Simulation summary

| crystal | space group | system | functional | remark | result |
|---|---|---|---|---|---|
| tetragonal In$_4$Sr$_3$BaP$_4$ | I4mm, No. 107 | - | HISS | - | density of states within about 0.4 eV of the Fermi level 0.165 states/eV per atom |
| monoclinic Au$_3$Ag$_3$In$_2$Sb$_2$ | P2$_1$/m, No. 11 | superlattice with 2/2 periodicity | GGA-PBEsol | doubtful: it relaxed to a cell whose proportions differ from the given one's by over 8% | density of states within about 0.4 eV of the Fermi level 0.339 states/eV per atom |
| HfWSi | Pnma | - | GGA-PBEsol | - | density of states within about 0.4 eV of the Fermi level 0.404 states/eV per atom |
| hexagonal InAu | P6$_3$/mmc, No. 194 | - | WC | - | density of states within about 0.4 eV of the Fermi level 0.410 states/eV per atom; elastic constant C12 94.98 GPa; elastic constant C13 82.53 GPa; elastic constant C44 41.54 GPa |
| rhombohedral Rh$_3$Co$_3$V$_2$ | R$\bar{3}$m, No. 166 | superlattice with 1/1 periodicity | vdW-DF3-opt2 | - | density of states within about 0.4 eV of the Fermi level 0.917 states/eV per atom |
| orthorhombic NiCoTa$_4$ | Cmme, No. 67 | superlattice with 1/1 periodicity | SCAN+rVV10 | - | density of states within about 0.4 eV of the Fermi level 0.852 states/eV per atom |
| A15 Mo$_3$Ge | - | - | LDA | - | density of states within about 0.4 eV of the Fermi level 0.493 states/eV per atom |
| orthorhombic Al$_4$NiAg$_2$Co | Pmmm, No. 47 | - | optB88-vdW | - | density of states within about 0.4 eV of the Fermi level 0.377 states/eV per atom; spin polarisation near the Fermi level -4.08 %; largest spin moment on one atom 0.178 μB |
| D019 Ti3Sn | P63/mmc | - | optB88-vdW | - | density of states within about 0.4 eV of the Fermi level 1.255 states/eV per atom |
| cubic Cr | Im$\bar{3}$m, No. 229 | - | M06-SX | - | density of states within about 0.4 eV of the Fermi level 0.366 states/eV per atom |
| orthorhombic PtCoMg$_4$Ba$_2$ | Amm2, No. 38 | superlattice with 1/1 periodicity | PBEsol+SOC | - | density of states within about 0.4 eV of the Fermi level 0.794 states/eV per atom; largest spin moment on one atom 0.353 μB; largest orbital moment on one atom, in size 0.036 μB |
| monoclinic IrSi$_2$ | C2/m, No. 12 | - | r²SCAN | - | density of states within about 0.4 eV of the Fermi level 0.270 states/eV per atom |
| Ru2CuAl3 | Cmmm | - | r²SCAN | - | density of states within about 0.4 eV of the Fermi level 0.289 states/eV per atom |
| cubic Al$_3$RuLa | Pm$\bar{3}$m, No. 221 | - | AM05 | - | density of states within about 0.4 eV of the Fermi level 0.314 states/eV per atom |
| monoclinic SnAg$_2$AsP | P2/c, No. 13 | superlattice with 2/2 periodicity | OFR2 | doubtful: the k-mesh, or the interpolation on it, may be too coarse | density of states within about 0.4 eV of the Fermi level 0.386 states/eV per atom |
| orthorhombic NiRh$_2$W | Amm2, No. 38 | - | GGA-PBEsol | doubtful: the average over energy may be far from the value at the Fermi level itself, and can even change the other way | density of states within about 0.4 eV of the Fermi level 0.724 states/eV per atom |
| cubic MgMo$_3$ | Pm$\bar{3}$n, No. 223 | - | LDA | - | density of states within about 0.4 eV of the Fermi level 0.838 states/eV per atom |
| monoclinic Cu$_2$MoTaTi$_2$ | P2$_1$/m, No. 11 | superlattice with 2/2 periodicity | r²SCAN | - | density of states within about 0.4 eV of the Fermi level 0.699 states/eV per atom |
| Co4Al4GaGe | P-3m1 | 1 + 1 superlattice | vdW-DF-cx | - | density of states within about 0.4 eV of the Fermi level 0.690 states/eV per atom |
| tetragonal AuPtTaMg | P4mm, No. 99 | superlattice with 3/3 periodicity | OFR2 | - | density of states within about 0.4 eV of the Fermi level 0.468 states/eV per atom |
| tetragonal NiW$_4$ | I4/m, No. 87 | - | GGA-PBEsol | - | density of states within about 0.4 eV of the Fermi level 0.961 states/eV per atom |
| hexagonal RuMoSi | P$\bar{6}$m2, No. 187 | - | HSE06 | - | density of states within about 0.4 eV of the Fermi level 0.316 states/eV per atom |
| TiRh4Zn2Al | P4/mmm | - | r²SCAN | - | density of states within about 0.4 eV of the Fermi level 0.228 states/eV per atom |
| orthorhombic SnCu$_2$STe$_2$ | Imm2, No. 44 | - | SG4 | - | density of states within about 0.4 eV of the Fermi level 0.270 states/eV per atom |